Calculated properties

Q: What does PBEsol on HSE06 geometries give for a N(C)-v(C) pair in 4H-silicon carbide (4H polytype, charge 0, spin 1/2, on the hexagonal site of C and the quasi-cubic site of C, about Cs symmetry, nucleus: C with 4 Si at 1.87 to 1.89 Å, 1.88 Å from the atom with the most spin, mean of 2 alike)?
A: The isotropic HFCC for ¹³C is 5.64 MHz, the dipolar ¹³C hyperfine coupling constant T (A∥ = a_iso + 2T) is 1.93 MHz and the Voronoi atomic spin population ρ is 0.018 electrons.

Task: estimate the rev-vdW-DF2//r2SCAN+rVV10 result for the reaction C7H5O2* + H* → PhCOOH at a full inhibitor layer of benzoic acid (bound by PhCOOH + NH2* → C7H5O2* + NH3; 4.3 per nm²) on amorphous Si3N4 with 4.3 NH2 and 4.3 NH per nm² (1.16 nm² cell) (remark: r2SCAN+rVV10 missed its lab check on layers' densities and losses; its edge-sharing tetrahedra may be unusually reactive; one patch of a glass that a learned potential made; other bonds change too; the slab has a lower form).
Answer: reaction energy excluding product desorption 2.20 eV, reaction energy to the separated products 3.15 eV and gaseous product desorption energy 0.95 eV